{"compound": "one Bi atom on free-standing monolayer 1T-HfSe2 with one Se vacancy in the upper face", "system": "at the transition state for passing through", "method": "r2SCAN+rVV10", "remark": "the spin state depends on the k-mesh", "Hirshfeld moment of Bi [μB]": 0.00, "net spin moment [μB]": 1}